First-principles data

crystal  space group  system  method  result
zinc tetraborate  Cmcm  gap: G0W0, wavelength: 193, thickness: 500  r²SCAN with independent particles and G0W0's gap, at 193 nm  refractive index n at 193 nm (below the direct band gap) 1.77; Δn at 193 nm (for hν < direct E_g) 0.027
Sc₂Nb₂AlC₂Cl  P6₃/mmc  -  DFT-PBEsol  volume 14.5 Å^3/atom
Nb₅S₂(001)  I4/mmm  -  r²SCAN+D4  surface energy 0.28 J m⁻²
LiIrAl2  Fm-3m  -  DFT-r2SCAN  ρ 7.78 g/cm^3; signed distance to the hull of all other phases (positive above) -30 meV per atom; E_coh 4.75 eV atom⁻¹; density of states at the Fermi level 0.37 per eV per atom
NaAgAl₂F₈  P2₁/c  -  DFT-HSE06  computed minimum direct energy gap 4.71 eV; computed electronic band gap E_g with SOC included 4.64 eV; ρ 3.82 g/cm^3; signed distance to the hull of all other phases (positive above) 17 meV per atom
BaCaCdGa2GeO8  Pc  -  DFT-HSE06  computed VBM–CBM gap 4.10 eV
Ta₄Fe₃  P6/mmm  -  DFT-r2SCAN  ΔH_f -0.07 eV atom⁻¹
DyScS3  Pnma  (100) surface  r²SCAN+rVV10  surface energy 1.03 J m⁻²
SnOF₂  C2/c  -  DFT-HSE06  computed VBM–CBM gap 3.65 eV
ordered InSb₀.₂₅As₀.₂₅P₀.₅(210)  Pc  -  r²SCAN+rVV10  surface energy 0.63 J m⁻²
double perovskite Ba2NiMoO6  Fm-3m  (110) surface  r²SCAN+U  ionization potential (IP) 5.70 eV
tungsten dioxydifluoride  Cmcm  -  r²SCAN+rVV10  ΔH_f -2.64 eV atom⁻¹
Mg4Ta6Mo6Ga2C9  C2/m  -  DFT-r2SCAN  ΔH_f -0.38 eV atom⁻¹
Heusler Ru₂TaGa  -  -  DFT-r2SCAN  ρ 12.93 g/cm^3; E_coh 6.50 eV atom⁻¹; density of states at the Fermi level 0.016 per eV per atom
LaPd₂Ge₂  I4/mmm  -  DFT-r2SCAN  ΔH_f -0.89 eV atom⁻¹
BaSm₂WON₄  I4/mcm  -  DFT-r2SCAN  volume 15.4 Å^3/atom
MgTaZn₆(100)  Fm3̄m  -  DFT-r2SCAN  work function Φ 4.19 eV
carborundum  P6̄m2  -  r²SCAN (on a learned potential's structures, which DFT didn't relax again where its forces were small, with any size correction from that potential's own relaxations)  E_m (Cu_i, lowest-barrier path) 1.14 eV
Sr₂LaO₃  I4/mmm  -  r²SCAN+rVV10  surface energy of the most stable facet and termination 0.57 J m⁻²; work function of the most stable termination of the lowest-energy surface 3.13 eV
NaNb24C12O8  P-3m1  -  DFT-r2SCAN  net spin moment 0.00 μB per atom
Ag₃CdO₄  P4̄3n  -  DFT-r2SCAN  volume 13.3 Å^3/atom
PtIn(101̄3)  P6/mmm  -  DFT-r2SCAN  surface energy 1.16 J m⁻²
YInO₂  R3̄m  -  r²SCAN+rVV10  computed VBM–CBM gap 0.00 eV
Sr13La2Cu2Pd2Ti6O35  Cm  -  DFT-r2SCAN  largest local moment 0.94 Bohr magnetons; magnetization 0.00 T; energetic preference for ferromagnetism over the lowest-lying alternative ordering -92 meV per magnetic atom